Calculated properties

Calculations on NiAl-on-NiAl(100) thermal ALD (Al termination, (TMEDA)NiCl2 first, Al(C2H5)3 second) (doses: 10 Pa for 2 s then 100 Pa for 10 s, with 5 s purges, tmeda: tetramethylethylenediamine) with a mean-field microkinetic model on r2SCAN+rVV10//rev-vdW-DF2 (worse than guessing on published processes) (remark: this model missed its lab check; growth from the precursor alone may be false; the precursor already loosens a ligand as it lands; the model has no sink for the precursor's carbon, so any that stays limits growth; the precursor may be bound too weakly, as this method favours another spin; the cycles deposit an excess of the co-reactant's metal, with solid C favoured; the co-reactant alone keeps depositing its own metal) yield a net Al gain per ALD cycle at a substrate temperature of 200 °C of 3.6 atoms/nm² and a net Ni gain per ALD cycle at a substrate temperature of 200 °C of 0.13 atoms/nm².

With a mean-field microkinetic model on r2SCAN+rVV10//rev-vdW-DF2 (worse than guessing on published processes), we obtain for thermal Ni2Al3 ALD with the precursor Ni(CH2CHCH2)2 pulsed before the co-reactant AlH3(N(CH3)3) on aluminum-terminated Ni2Al3(10-11) (doses: 10 Pa for 2 s then 100 Pa for 10 s, with 5 s purges) (remark: this model missed its lab check; growth from the precursor alone may be false; the precursor already loosens a ligand as it lands; the model has no sink for the precursor's carbon, so any that stays limits growth; the cycles deposit an excess of the co-reactant's metal, off the film's composition, with solid Al4C3 favoured; the co-reactant alone keeps depositing its own metal) a net Al gain per ALD cycle at a substrate temperature of 300 °C of 1.8e+06 atoms/nm² and a net Ni gain per ALD cycle at a substrate temperature of 300 °C of 2.9 atoms/nm².